DFT results

| Crystal | System | Method | Remark | Result |
|---|---|---|---|---|
| amorphous In-Ga oxide (In:Ga = 1:1) | O atom (bonded to 2 In and 1 Ga; 2.85 Å from the defect) at interstitial H (charge -1; as a hydroxyl; nearest metals Ga at 2.3 Å, Ga at 2.5 Å, In at 2.6 Å, Ga at 2.6 Å and In at 2.9 Å) | r2SCAN meta-GGA | such values missed their lab check; a learned potential made the glass; metals trap two of the electrons, and in HSE06 such forms are almost never as stable as charge +1; includes a lasting rearrangement of the glass | ¹⁷O quadrupole coupling constant (C_Q) 4.85 MHz; quadrupolar asymmetry 0.59 |
| amorphous Ga-Zn mixed oxide with a molar Ga-to-Zn ratio of 2:1 | O atom (bonded to 2 Ga and 1 Zn; 2.53 Å from the defect) at interstitial H (charge +1; as a hydroxyl; nearest metals Zn at 2.3 Å, Ga at 2.4 Å, Zn at 2.8 Å, Ga at 3.0 Å and Ga at 3.1 Å) | HSE06 on r2SCAN geometries | such values missed their lab check; a learned potential made the glass | ¹⁷O quadrupole coupling constant (C_Q) 6.45 MHz |
| amorphous multicomponent oxide with In, Ga and Zn cations in a mole ratio of 1:4:1 | O atom (bonded to 3 Ga; 2.22 Å from the defect) at an O vacancy holding two H (charge +2; as one H on metal and a hydroxyl; the missing O was bonded to 1 In, 1 Ga and 1 Zn; nearest metals Ga at 2.0 Å, In at 2.2 Å, Zn at 2.2 Å, Ga at 3.2 Å and Ga at 3.8 Å) | HSE06 on r2SCAN geometries | such values missed their lab check; a learned potential made the glass | ¹⁷O quadrupole coupling constant (C_Q) 4.58 MHz |
| amorphous Ga-Zn mixed oxide with a molar Ga-to-Zn ratio of 1:5 | O atom (bonded to 2 Ga and 1 Zn; 3.64 Å from the defect) at an O vacancy with one H 2.3 Å away (charge -1; as H on metal; the missing O was bonded to 2 Ga and 1 Zn; the metals nearest to the vacant site are Ga at 1.6 Å, Ga at 1.8 Å, Zn at 2.5 Å, Zn at 2.9 Å and Zn at 3.3 Å) | HSE06 on r2SCAN geometries | such values missed their lab check; a learned potential made the glass; metals trap two of the electrons, and in HSE06 such forms are almost never as stable as charge +1 | ¹⁷O quadrupole coupling constant (C_Q) 5.29 MHz |
| amorphous multicomponent oxide with In, Ga and Zn cations in a mole ratio of 1:3:2 | O atom (bonded to 1 In, 1 Ga and 2 Zn at 1.94 to 2.19 Å), pristine, quenched model 6 | HSE06 on r2SCAN geometries | such values missed their lab check; a learned potential made the glass | ¹⁷O quadrupole coupling constant (C_Q) 1.77 MHz |
| amorphous In-Ga mixed oxide with a molar In-to-Ga ratio of 1:5 | O atom (bonded to 2 Ga at 1.79 to 1.82 Å), pristine, quenched model 5 | r2SCAN meta-GGA | such values missed their lab check; a learned potential made the glass; the sign means little, as η is near 1 | ¹⁷O quadrupole coupling constant (C_Q) 4.77 MHz; quadrupolar asymmetry 0.95 |
| amorphous multicomponent oxide with In, Ga and Zn cations in a mole ratio of 2:1:1 | O atom (bonded to 1 In, 1 Ga and 2 Zn; 2.97 Å from the defect) at an O vacancy holding one H (charge -1; as H on metal; the missing O was bonded to 1 In, 1 Ga and 1 Zn; nearest metals Zn at 1.5 Å, Ga at 1.8 Å, In at 2.0 Å, Ga at 2.7 Å and Zn at 3.5 Å) | HSE06 on r2SCAN geometries | such values missed their lab check; a learned potential made the glass; the structure isn't a minimum in HSE06; it may ionize in a larger cell; metals trap two of the electrons, and in HSE06 such forms are almost never as stable as charge +1 | ¹⁷O quadrupole coupling constant (C_Q) 2.65 MHz |
| amorphous Ga-Zn mixed oxide with a molar Ga-to-Zn ratio of 1:2 | O atom (bonded to 1 Ga and 3 Zn; 3.34 Å from the defect) at an O vacancy holding two H (charge 0; as two H on metals; the missing O was bonded to 4 Zn; nearest metals Zn at 1.6 Å, Zn at 1.8 Å, Zn at 2.3 Å, Zn at 2.6 Å and Zn at 3.4 Å) | LAK on r2SCAN geometries | such values missed their lab check; a learned potential made the glass | ¹⁷O quadrupole coupling constant (C_Q) -2.75 MHz |
| non-crystalline Ga2O3 | O atom (bonded to 3 Ga at 1.86 to 1.98 Å), pristine, quenched model 5 | HSE06 on r2SCAN geometries | such values missed their lab check; a learned potential made the glass | ¹⁷O quadrupole coupling constant (C_Q) 5.51 MHz |
| amorphous In-Zn oxide (In:Zn = 1:2) | O atom (bonded to 2 In and 2 Zn; 2.99 Å from the defect) at interstitial H (charge -1; as H on metal; nearest metals Zn at 1.6 Å, Zn at 1.8 Å, Zn at 2.5 Å, In at 2.9 Å and Zn at 3.3 Å) | HSE06 on r2SCAN geometries | such values missed their lab check; a learned potential made the glass; usually not the lowest form at this charge | ¹⁷O quadrupole coupling constant (C_Q) 1.57 MHz |
| amorphous In-Zn mixed oxide with a molar In-to-Zn ratio of 1:5 | O atom (bonded to 2 In and 2 Zn; 3.05 Å from the defect) at an O vacancy (charge 0; the missing O was bonded to 2 In and 2 Zn; nearest metals Zn at 1.7 Å, In at 1.9 Å, In at 2.3 Å, Zn at 2.3 Å and Zn at 2.9 Å) | HSE06 on r2SCAN geometries | such values missed their lab check; a learned potential made the glass; it may ionize in a larger cell | ¹⁷O quadrupole coupling constant (C_Q) 3.34 MHz |
| amorphous InGaZnO4 | O atom (bonded to 1 In and 3 Zn; 3.87 Å from the defect) at an O vacancy (charge +2; the missing O was bonded to 3 In; nearest metals In at 2.1 Å, In at 2.2 Å, In at 2.4 Å, Ga at 3.2 Å and In at 3.3 Å) | HSE06 on r2SCAN geometries | such values missed their lab check; a learned potential made the glass | ¹⁷O quadrupole coupling constant (C_Q) -2.65 MHz |